DFT results

trigonal RhCu3H (P3m1) was studied in DFT-r2SCAN, where its heat of formation equals 0.02 eV/atom.
monoclinic MnB4 (P21/c) (without spin polarization) was studied in DFT-r2SCAN, where its heat of formation equals -0.23 eV/atom.
Within DFT-r2SCAN, tetragonal SmNi2As2 (P4/nmm) is found to have a heat of formation of -0.89 eV/atom.
rhombohedral AgPtO3 (R-3) was studied in DFT-r2SCAN, where its heat of formation equals -0.40 eV/atom.
triclinic (VO)2(SO4)2·H2O (P-1) was studied in r2SCAN+U+rVV10, where its heat of formation equals -1.74 eV/atom.
rhombohedral Sc2ZrTi2N5 (R3m) (without spin polarization) was studied in DFT-r2SCAN, where its heat of formation equals -2.03 eV/atom.
Within r2SCANh, monoclinic Mg13BeSn13SiP28 (C2) is found to have a heat of formation of -0.41 eV/atom.
Within r2SCAN+rVV10, cubic CdMn3Te4 (P-43m) is found to have a heat of formation of -0.53 eV/atom.
Within DFT-r2SCAN, orthorhombic La3Mg3HfTaO12 (Fddd) is found to have a heat of formation of -3.47 eV/atom.
Within DFT-r2SCAN, monoclinic Hf16AgC12S8 (P2/m) is found to have a heat of formation of -1.23 eV/atom.
Y6ZrN6F2 (R-3m) was studied in DFT-r2SCAN, where its heat of formation equals -2.35 eV/atom.
Within DFT-r2SCAN, triclinic Li25Zr12CN23 (P1) is found to have a heat of formation of -1.23 eV/atom.
tetragonal ScHfCN (P4/mmm) was studied in DFT-r2SCAN, where its heat of formation equals -1.60 eV/atom.
Within r2SCAN+rVV10, KCdAs (Pnma) is found to have a heat of formation of -0.54 eV/atom.
Within r2SCAN+rVV10, Cs3RbLi3Te3 (P4/nmm) is found to have a heat of formation of -1.12 eV/atom.
triclinic SrPd5Pt3TlSi8 (P1) was studied in DFT-r2SCAN, where its heat of formation equals -0.61 eV/atom.